First-principles data

At the DFT (r2SCAN) level, an In atom (bonded to 6 O and 1 H; to 6 O without the defect; 2.43 Å from the defect) at an O vacancy holding two H (charge 0; as two H on metals; the missing O was bonded to 2 In and 1 Ga; nearest metals Ga at 2.0 Å, In at 2.0 Å, In at 2.2 Å, Ga at 3.2 Å and Ga at 3.4 Å) in amorphous In-Ga-Zn oxide (In:Ga:Zn = 3:2:1) (remark: not checked against measurements; a learned potential made the glass; with the core hole its sign may differ) shows an initial-state In 1s binding-energy shift (relative to its element's mean in the defect-free film) of -0.15 eV and an initial-state In 1s binding-energy shift (relative to the same atom without the defect) of -0.03 eV.
According to DFT (r2SCAN), an In atom (bonded to 5 O; 3.38 Å from the defect) at an O vacancy (charge +2; the missing O was bonded to 1 In and 2 Ga; nearest metals Ga at 2.4 Å, In at 2.5 Å, Ga at 3.4 Å, In at 3.4 Å and Ga at 3.4 Å) in In-Ga-Zn oxide (amorphous, 2:3:1 metal atomic ratio) (remark: not checked against measurements; a learned potential made the glass; includes a lasting rearrangement of the glass; without the cell's charged background, about 0.2 eV higher per unit of positive charge; with the core hole its sign may differ) has an initial-state In 1s binding-energy shift (relative to its element's mean in the defect-free film) of 0.05 eV and an initial-state In 1s binding-energy shift (relative to the same atom without the defect) of 0.03 eV.
According to DFT (r2SCAN), an In atom (with a share of the trapped electrons; neighbours O at 2.19, 2.20 and 2.21 Å; nearest metal Zn at 2.75 Å; 4.07 Å from the defect) at interstitial H (charge -1; as a hydroxyl; nearest metals Zn at 2.6 Å, In at 2.6 Å, Ga at 2.6 Å, Zn at 2.6 Å and Ga at 2.7 Å) in In-Ga-Zn oxide (amorphous, 5:1:3 metal atomic ratio) (remark: not checked against measurements; a learned potential made the glass; it may ionize in a larger cell; metals trap two of the electrons, and in HSE06 such forms are almost never as stable as charge +1; includes a lasting rearrangement of the glass; without the cell's charged background, about 0.2 eV higher per unit of positive charge; with the core hole its sign may differ) has an initial-state In 1s binding-energy shift (relative to its element's mean in the defect-free film) of 0.23 eV and an initial-state In 1s binding-energy shift (relative to the same atom without the defect) of -0.10 eV.
According to DFT (r2SCAN), an In atom (neighbours O at 2.11, 2.14, 2.15, 2.23, 2.30 and 2.40 Å; nearest metal In at 3.21 Å) in amorphous In-Zn oxide (In:Zn = 5:1) (defect-free, quenched sample 5) (remark: not checked against measurements; a learned potential made the glass) has an initial-state In 1s binding-energy shift (relative to its element's mean in the defect-free film) of -0.01 eV.
According to DFT (r2SCAN), an In atom (bonded to 6 O; 3.27 Å from the defect) at interstitial H (charge -1; as a hydroxyl; nearest metals In at 2.7 Å, In at 2.8 Å, Zn at 2.9 Å, In at 3.2 Å and In at 3.3 Å) in In-Ga-Zn oxide (amorphous, 10:1:1 metal atomic ratio) (remark: not checked against measurements; a learned potential made the glass; it may ionize in a larger cell; metals trap two of the electrons, and in HSE06 such forms are almost never as stable as charge +1; without the cell's charged background, about 0.2 eV higher per unit of positive charge; with the core hole its sign may differ) has an initial-state In 1s binding-energy shift (relative to its element's mean in the defect-free film) of -0.30 eV and an initial-state In 1s binding-energy shift (relative to the same atom without the defect) of -0.18 eV.
At the DFT (r2SCAN) level, an In atom (bonded to 6 O; 3.43 Å from the defect) at interstitial H (charge +1; as a hydroxyl; nearest metals Ga at 2.5 Å, In at 2.6 Å, In at 2.9 Å, Ga at 3.1 Å and Ga at 3.2 Å) in a-In-Ga-O (cation ratio In:Ga = 1:1) (remark: not checked against measurements; a learned potential made the glass; without the cell's charged background, about 0.2 eV higher per unit of positive charge; with the core hole its sign may differ) shows an initial-state In 1s binding-energy shift (relative to its element's mean in the defect-free film) of -0.03 eV and an initial-state In 1s binding-energy shift (relative to the same atom without the defect) of 0.05 eV.
At the DFT (r2SCAN) level, an In atom (bonded to 6 O; to 5 O without the defect; 3.77 Å from the defect) at an O vacancy with one H 4.2 Å away (charge -1; as H on metal; the missing O was bonded to 2 In, 1 Ga and 1 Zn; the metals nearest to the vacant site are In at 1.6 Å, In at 2.0 Å, Zn at 2.2 Å, Ga at 3.3 Å and Ga at 3.4 Å) in amorphous InGaZnO4 (remark: not checked against measurements; a learned potential made the glass; metals trap two of the electrons, and in HSE06 such forms are almost never as stable as charge +1; without the cell's charged background, about 0.2 eV higher per unit of positive charge; with the core hole its sign may differ) shows an initial-state In 1s binding-energy shift (relative to its element's mean in the defect-free film) of 0.05 eV and an initial-state In 1s binding-energy shift (relative to the same atom without the defect) of 0.09 eV.
At the DFT (r2SCAN) level, an In atom (bonded to 5 O; 3.17 Å from the defect) at interstitial H (charge -1; as H on metal; nearest metals Zn at 1.7 Å, Zn at 1.7 Å, In at 3.2 Å, In at 3.2 Å and Zn at 3.5 Å) in In-Ga-Zn oxide (amorphous, 2:1:2 metal atomic ratio) (remark: not checked against measurements; a learned potential made the glass; usually not the lowest form at this charge; without the cell's charged background, about 0.2 eV higher per unit of positive charge; with the core hole its sign may differ) shows an initial-state In 1s binding-energy shift (relative to its element's mean in the defect-free film) of -0.17 eV and an initial-state In 1s binding-energy shift (relative to the same atom without the defect) of 0.17 eV.